## Hf2Nb2CN2 (space group Imm2), (010) surface, 11.2 Å film
r2SCAN+SOC results
computed band gap: 0.00 eV